First-principles data

r²SCAN+rVV10 run on substrate-free Hf0.5Zr0.5O2 film 6 cation layers thick, cut parallel to the (-111) plane of the monoclinic P21/c crystal, Hf/Zr planar ordering, bare, 2 Sc_Hf and 1 V_O per 44 Å² cell, dopants in the central layers (remark: not checked against measurements) finished: solution energy (taking up bixbyite Sc2O3 and giving off monoclinic HfO2) = 0.794 eV per Sc, magnitude of the change on doping in the vacuum-level step = 0.17 eV